DFT results

crystal	symmetry	case	theory	theoretical band gap E<sub>g</sub> [eV]	lab value
A15 V<sub>3</sub>Pb	Pm-3n, no. 223	uniaxial strain ε = +1.6% along [111]	LDA (VWN)	0.00	unstrained V3Pb (A15, Pm-3n): band gap = 0 eV (a metal, no gap)
monoclinic AlB<sub>4</sub>N<sub>5</sub>	Cm, no. 8	pressure: 12 GPa	DFT (LDA)	1.64	-